Simulation summary

Formula  Space group  Functional  Remark  Pugh ratio (K/G)  Speed of sound (longitudinal) [km s⁻¹]  S-wave velocity V<sub>S</sub> [km s⁻¹]  Average sound speed v<sub>avg</sub> [km s⁻¹]  Θ<sub>D</sub> [K]  κ<sub>ph</sub>,min [W/m-K]
MgZnSi  Pnma, no. 62  r2SCAN  metallic, and in good metals electrons carry most of the heat  2.47  5.56  2.85  3.19  371  0.95